Simulation summary

| formula | symmetry | case | method | remark | result | experimental value |
|---|---|---|---|---|---|---|
| WC-type NbN | - | (11-20) face, slab thickness = 4.4 Å | PBE | - | N(E) within ~0.2 eV of E_F 0.860 states/eV per atom | - |
| GaIn3Se4 | Pm | - | PBE+D3(BJ) | - | formation energy per atom -0.48 eV/atom | - |
| SnZr2Sr3O9 | Cmmm | - | PW91 | doubtful: it includes the strain energy of another functional's geometry | formation energy per atom -3.01 eV/atom | - |
| AlBPN | I212121 | - | r²SCAN+D3(BJ) | - | formation energy per atom -0.56 eV/atom | - |
| W2MoS6 | - | sheet | PBE | - | ionization energy 5.65 eV | - |
| antifluorite Na2Se | Fm-3m | (110) surface, 4.8 Å film | HSE06@PBE | - | computed band gap E_g 2.90 eV | - |
| alpha-cristobalite SiO2 | P41212 | (001) surface, 8.9 Å film | PBE0@PBE | - | electron affinity (EA) 3.40 eV | SiO2 (phase not stated): electron affinity = 0.9 eV |
| Hf3CeO8 | Pm-3m | - | HSEsol | doubtful: it includes the strain energy of another functional's geometry | excess enthalpy over a mechanical mixture of Fm-3m CeO2 and Fm-3m HfO2 48.00 meV per atom | - |
| Sb2Te3 | R-3m | isolated sheet, 3-layer | r2SCAN | - | ionization energy 4.54 eV | - |
| Ga5P4Sb | Imm2 | (100) surface, 6.0 Å film | PBE | - | surface energy σ 0.67 J m-2 | - |
| In2Cu3ScO6 | C2/m | neutral scandium-on-indium antisite (Sc_In), relative to the pure elements, supercell of 36 atoms | PBEsol | - | E_f -5.02 eV | - |
| GeSnO4 | Cmmm | (0 1 0) face, slab thickness = 10.0 Å | TPSS | - | ionization energy 7.17 eV | - |
| GaInSTe | Pmn21 | (1 0 0) face, slab thickness = 8.2 Å | PET-OMAD-S (machine-learned potential) | - | surface energy σ 0.24 J m-2 | - |
| KSrNbPO6 | F-43m | Sc substituting for Nb, 1 in 4 | PBEsol | - | substitutional energy -4.57 eV | - |
| Ti2MgO4 | I41/amd | neutral magnesium vacancy (V_Mg), 28-atom host supercell | PW91 | - | N(E) within ~0.4 eV of E_F 0.517 states/eV per atom | - |
| PtVSi | F-43m | - | SevenNet-l3i5 (machine-learned potential) | - | cell volume per atom 16.4 A^3/atom | - |